First-principles data

compound  case  functional  remark  ⟨dNN⟩ around V [Å]  V off-centering distance [Å]  mag. moment/dopant [μ_B]  ⟨dNN⟩ of the replaced atom in the pure host [Å]
V-substituted Ge (Fd-3m, dopant site fraction 3.12%, dopant density 1.4×10²¹ cm⁻³)  periodic dopant array, charge state q = 0, cell fixed to the undoped r2SCAN lattice, local symmetry -43m  DFT (r2SCAN)  not checked against measurements  2.469  0.00  2.11  2.458